DFT results

| formula | space group | system | theory | remark | result |
|---|---|---|---|---|---|
| MoSn3S8 | No. 166 | - | PBE | - | density of states within about 0.4 eV of the Fermi level 0.458 states/eV per atom |
| perovskite SrFeO3 | - | no spin | PW91 | doubtful | density of states within about 0.4 eV of the Fermi level 1.233 states/eV per atom |
| WMoAsP | No. 25 | +4.5% uniaxial strain along [010], other dimensions held | PBE | - | density of states within about 0.4 eV of the Fermi level 0.546 states/eV per atom; energy relative to the unstrained cell 36.38 meV/atom; uniaxial stress, positive in tension 16.01 GPa |
| Ge2InSb3Se8 | No. 21 | - | rev-vdW-DF2 | - | density of states within about 0.4 eV of the Fermi level 0.275 states/eV per atom |
| Ta2TiCo9 | No. 164 | - | LDA | - | density of states within about 0.4 eV of the Fermi level 1.237 states/eV per atom |
| Sn | No. 71 | at 1 GPa | LDA (VWN) | - | density of states within about 0.4 eV of the Fermi level 0.505 states/eV per atom |
| Nb3SnS6Se2 | Pm | - | optB88-vdW | - | density of states within about 0.4 eV of the Fermi level 0.518 states/eV per atom |
| WNb2ReS8 | No. 25 | -3% biaxial strain in the (001) plane | r²SCAN+D3(BJ) | - | density of states within about 0.4 eV of the Fermi level 0.251 states/eV per atom; energy relative to the unstrained cell 17.24 meV/atom; mean in-plane stress, positive in tension -5.191 GPa |